DFT results

crystal & symmetry & system & theory & remark & result \\
\hline
Al$_2$B$_3$N$_5$ & C2, monoclinic & (100) surface, 9.4 Å thick film & PBE & doubtful: it includes the strain energy of another functional's geometry & surface energy 2.3 J/m² \\
MoW$_3$ & Immm, orthorhombic & (010) surface, 9.0 Å thick film & PBE & - & surface energy 3.1 J/m² \\
Al$_2$Fe$_6$C & P4/mmm, tetragonal & Co$_\text{Fe}$ defect (14-fold site), site fraction 1/24 & SevenNet-l3i5 (machine-learned potential) & - & substitution energy -0.2 eV \\
Al4HfZrC5 & Cm & Si substituting for C (site 5 of 5), 1 in 15 & PBE & - & lattice constant a 5.859 Å; lattice constant b 3.382 Å; lattice constant c 13.91 Å; mean distance from the doped site to its 6 nearest neighbours 2.536 Å; change in volume per atom 3.026 % \\